Computed values

- In-Ga-Zn oxide (amorphous, 5:1:6 metal atomic ratio), Zn atom (bonded to 3 O; to 4 O without the defect; 3.39 Å from the defect) at an O vacancy holding one H (charge -1; as H on metal; the missing O was bonded to 1 In, 1 Ga and 2 Zn; nearest metals Zn at 1.9 Å, Ga at 1.9 Å, In at 2.2 Å, Zn at 2.3 Å and Zn at 3.4 Å): LAK on r²SCAN geometries (remark: such values missed their lab check; a learned potential made the glass; it may ionize in a larger cell; metals trap two of the electrons, and in HSE06 such forms are almost never as stable as charge +1) quadrupole coupling C_Q of ⁶⁷Zn 11.3 MHz